Computed values

MgMnCo2 in P4/mmm, -1.5% biaxial strain in the (001) plane by r²SCAN+rVV10 -> net magnetic moment 0.99 μB/atom
trigonal BaV$_{2}$F$_{6}$ in No. 162 by PBEsol+SOC (remark: not the ground state) -> net magnetic moment 0.67 μB/atom
rhombohedral MgLu$_{2}$RhO$_{6}$ in No. 148 by HSE06 hybrid DFT -> net magnetic moment 0.10 μB/atom
tetragonal FeCo$_{3}$Al$_{2}$ in No. 123 by BLYP -> net magnetic moment 0.85 μB/atom
Ni2Ge3O8 in C2/m by revPBE0 -> net magnetic moment 0.31 μB/atom
cubic Sr$_{2}$ZrMnO$_{6}$ in No. 225 by HSE06 hybrid DFT (remark: not the ground state) -> net magnetic moment 0.30 μB/atom
Mn6FeCoNi4 in I4/mmm by DFT (PBEsol) -> net magnetic moment 2.05 μB/atom
tetragonal ZrAl$_{2}$Mn$_{3}$ in No. 123 by HSE06 hybrid DFT -> net magnetic moment 1.86 μB/atom